Simulation summary

| compound | system | method | remark | quadrupole coupling C_Q of ¹⁷O [MHz] |
|---|---|---|---|---|
| a-InGaZnO4 (low density, 5.53 g/cc) | O atom (bonded to 1 Ga and 3 Zn; 2.89 Å from the defect) at an O vacancy holding two H (charge +2; as one H on metal and a hydroxyl; the missing O was bonded to 1 Ga and 2 Zn; nearest metals Ga at 2.1 Å, Zn at 2.2 Å, Zn at 2.5 Å, Zn at 3.3 Å and Ga at 3.9 Å) | HSE06 on r2SCAN geometries | such values missed their lab check; a learned potential made the glass | -1.30 |